Computed values

DFT (PBEsol) gives orthorhombic AgSbS₂ in Pnma, No. 62 a lowest optical phonon at the zone centre (negative if imaginary) of 16.39 cm⁻¹. r2SCAN meta-GGA predicts that orthorhombic BeZn₄Se₃Te₂ in Imm2, No. 44 (uniaxial [010] strain of -0.5%) has a lowest optical phonon at the zone centre (negative if imaginary) of 47.46 cm⁻¹, a mean electronic relative permittivity of 6.856 and a long-wavelength refractive index (mean over directions) of 2.618. r2SCAN meta-GGA predicts that orthorhombic ordered Cd₀.₅Hg₀.₅Se₀.₅Te₀.₅ in Pmm2, No. 25 has a lowest optical phonon at the zone centre (negative if imaginary) of 20.04 cm⁻¹, a mean lattice thermal conductivity at 300 K of 0.919 W/(m K) and a mean lattice thermal conductivity at 300 K with a single isotope of each element of 0.922 W/(m K). MACE-MPA-0+D3(BJ) (machine-learned potential) predicts that orthorhombic LiTiNO in Pmmn, No. 59 has a lowest optical phonon at the zone centre (negative if imaginary) of 93.67 cm⁻¹. DFT (PBEsol) predicts that tetragonal Be₂CuAlS₄ in I4̄2m, No. 121 has a lowest optical phonon at the zone centre (negative if imaginary) of 125.7 cm⁻¹, a mean electronic relative permittivity of 6.151, a long-wavelength refractive index (mean over directions) of 2.480 and a birefringence (extraordinary less ordinary index) of 0.020. DFT (PBEsol) predicts that tetragonal YCo₂Ge₂ in I4/mmm, No. 139 has a lowest optical phonon at the zone centre (negative if imaginary) of 145.0 cm⁻¹. PET-OMAD-S (machine-learned potential) gives rhombohedral InGa₆Sb₇ in R3m, No. 160 a lowest optical phonon at the zone centre (negative if imaginary) of 22.90 cm⁻¹, a mean lattice thermal conductivity at 300 K of 11.47 W/(m K), a lattice thermal conductivity across the c axis at 300 K of 12.54 W/(m K), a lattice thermal conductivity along the c axis at 300 K of 9.328 W/(m K) and a mean lattice thermal conductivity at 300 K with a single isotope of each element of 11.62 W/(m K). r2SCAN meta-GGA gives Sb3GaP4 in P3m1 (on the lattice of In3GaP4) a lowest optical phonon at the zone centre (negative if imaginary) of -59.68 cm⁻¹. MACE-MPA-0 (machine-learned potential) gives hexagonal Ca₃Sr₃As₄P₂ in P6̄2m, No. 189 a lowest optical phonon at the zone centre (negative if imaginary) of 47.44 cm⁻¹. r2SCAN meta-GGA gives tetragonal Fe₄Pt₅ in I4/mmm, No. 139 a lowest optical phonon at the zone centre (negative if imaginary) of 41.51 cm⁻¹. HSE06 hybrid DFT predicts that CoNi2Ge3 in P4/mmm has a lowest optical phonon at the zone centre (negative if imaginary) of 31.98 cm⁻¹. MACE-MPA-0 (machine-learned potential) predicts that orthorhombic Ca₂NiPtGa in Imm2, No. 44 (external pressure of 1.5 GPa) has a lowest optical phonon at the zone centre (negative if imaginary) of 90.56 cm⁻¹.